DFT results

the reaction N2* → 2 N* on Ir(211) precovered with 9.1 NH per nm², 1.09 nm² cell; harmonic transition-state theory on RPBE//rev-vdW-DF2 (remark: the barrier may be too high, as the path starts above the reactants' lowest state); log₁₀(k_−1/s⁻¹), reverse step, per site with θ = 1 for each reacting adsorbate, T = 300 °C: 2.6; log10(sr) at 300 °C, with sr the reactive sticking coefficient without blocking by the layer: -32.7